Simulation summary

According to GGA-PBE, gadolinium borate (GdBO3) [Pnma] has a formation energy of -3.02 eV per atom.
According to r²SCAN, Cu6SnWS8 [P-4m2] has a formation energy of -0.44 eV per atom.
At the r2SCAN+U level, RbMnCl4 [P21/c] shows a formation energy of -1.61 eV per atom.
According to GGA-PBE, F6ScSm [Imma] has a formation energy of -3.97 eV per atom.
At the r2SCAN+rVV10 level, Cl6CsKSr2 [R3] shows a formation energy of -2.65 eV per atom.
In experiments on GeF2 (P212121), the formation enthalpy is -157.35 kcal/mol (298 K). According to r2SCAN+rVV10, germanium difluoride (GeF2) [P3_121] has a formation energy of -2.20 eV per atom.
According to r2SCAN+U, Co2La2O5 [Pnma] has a formation energy of -2.62 eV per atom.
According to r²SCAN, rubidium tantalate (RbTaO3) [R3m] has a formation energy of -2.83 eV per atom.
At the r2SCAN+rVV10 level, BaK2O2 [P-3m1] shows a formation energy of -1.83 eV per atom.
At the r2SCAN+U level, O6V2W [P4_2/mnm] shows a formation energy of -2.42 eV per atom.
According to r²SCAN, Al3Hf9Re2 [P6_3/mmc] has a formation energy of -0.24 eV per atom.
According to r2SCAN+rVV10, Mn5O8 [C2/m] has a formation energy of -2.12 eV per atom.
At the r²SCAN level, cubic double perovskite MgO6Sr2Te shows a formation energy of -2.54 eV per atom.
According to r²SCAN, TlMnTe2 [R-3m] has a formation energy of -0.44 eV per atom.
At the r²SCAN level, AuCu3O12Sc4 [Pm] shows a formation energy of -2.10 eV per atom.
At the HSE level, double perovskite La2LiO6Ru shows a formation energy of -2.55 eV per atom.
According to r2SCAN+U, Ba2CoTeO6 [Fm-3m] has a formation energy of -2.22 eV per atom.
At the r2SCAN+rVV10 level, Au2Br6IRb [P1] shows a formation energy of -0.52 eV per atom.
At the r2SCAN+rVV10 level, florenskyite (FePTi) shows a formation energy of -1.00 eV per atom.
At the GGA-PBE level, MoNi4Pd4 [I4/mmm] shows a formation energy of 0.01 eV per atom.
At the r²SCAN level, KSe6Th2 [Immm] (spin-unpolarized) shows a formation energy of -1.70 eV per atom.
At the r²SCAN level, Ba2GaSi3 [Pmm2] shows a formation energy of -0.48 eV per atom.
According to r²SCAN, AuTl2 [I4/mcm] has a formation energy of -0.04 eV per atom.
At the r2SCAN+rVV10 level, GaNiV6 [Pm-3] shows a formation energy of -0.19 eV per atom.
At the r²SCAN level, InKTe2 [I4/mcm] shows a formation energy of -0.90 eV per atom.
At the r2SCAN+rVV10 level, Mn6Sn6Th [Immm] shows a formation energy of -0.19 eV per atom.
At the r²SCAN level, Al2P2Sr [P6_3/mmc] shows a formation energy of -0.86 eV per atom.
At the r²SCAN level, infinite-layer CaCuO2 shows a formation energy of -1.99 eV per atom.
According to r2SCAN+U, FePdF6 [R-3] has a formation energy of -2.02 eV per atom.
At the r²SCAN level, Nb3Rb2Re3Te6 [P-6] shows a formation energy of -0.61 eV per atom.
In experiments on K4P2O7 (phase not stated), the formation enthalpy is -3202 kJ/mol. According to r²SCAN, TKPP (K4P2O7) [P-31m] has a formation energy of -2.41 eV per atom.
At the r²SCAN level, BeNV3 [Cmcm] shows a formation energy of -0.75 eV per atom.